Computed values

CaYAl2Si2 (C2/m)
functional: r2SCAN
DOS within ~0.4 eV of E_F: 0.366 states/eV per atom
Voigt–Reuss–Hill shear modulus: 52.03 GPa
Young's modulus (Voigt–Reuss–Hill average): 125.6 GPa
Poisson's ratio (Hill): 0.207
polycrystalline longitudinal sound velocity: 6.720 km/s
transverse acoustic velocity v_T in polycrystalline form: 4.086 km/s

strontium copper silver arsenide Sr2Cu7AgAs4 (Cc), far pair
functional: PBEsol
DOS within ~0.4 eV of E_F: 0.250 states/eV per atom
pairwise interaction energy ΔE_int (positive = repulsive): 0.034 eV

intermetallic Ca2Au3Zn6 (P31m), neutral Au self-interstitial, 33-atom cell
functional: r2SCAN+SOC
DOS within ~0.4 eV of E_F: 0.365 states/eV per atom

intermetallic HfAuAl (P31m), neutral interstitial He atom, 27-atom cell
functional: r2SCAN+SOC
DOS within ~0.4 eV of E_F: 0.361 states/eV per atom

VPd6Sb (P4/mmm), neutral Sb-on-V antisite, 32-atom cell
functional: HSE06
DOS within ~0.4 eV of E_F: 0.308 states/eV per atom
DOS spin polarization near E_F: 14.99 %
total magnetic moment per cell: 6.679 μ_B
maximum spin magnetic moment on a single atom: 2.089 μ_B

Ge2S3Sb (P-1), neutral Sb vacancy, 36-atom cell
functional: r2SCAN+rVV10
DOS within ~0.4 eV of E_F: 0.198 states/eV per atom

zinc tungsten nitride ZnWN2 (P63mc), Si atom occupying a N lattice site (6-fold site), 25% Si
functional: MS1
DOS within ~0.4 eV of E_F: 0.331 states/eV per atom

NbVSb4 (Cm), Ta substituting for Nb, 1 in 6
functional: GAM
DOS within ~0.4 eV of E_F: 0.424 states/eV per atom

intermetallic NbIrZn (P-62m), Li atom occupying a Zn lattice site, 1 in 9
functional: r2SCAN+SOC
DOS within ~0.4 eV of E_F: 0.634 states/eV per atom

Cu6Zn (R-3), Hg substituting for Zn, 1 in 4
functional: PBEsol
DOS within ~0.4 eV of E_F: 0.303 states/eV per atom

Cl2O2Os, neutral Os on the Cl site in a sheet, 20-atom cell
functional: HSE12s+SOC
DOS within ~0.4 eV of E_F: 0.285 states/eV per atom

intermetallic TaCo2Al (Fm-3m), W atom occupying a Ta lattice site, 1 in 8
functional: PBEsol
DOS within ~0.4 eV of E_F: 0.590 states/eV per atom
DOS spin polarization near E_F: -14.63 %
total magnetic moment per cell: 16.04 μ_B
maximum spin magnetic moment on a single atom: 1.026 μ_B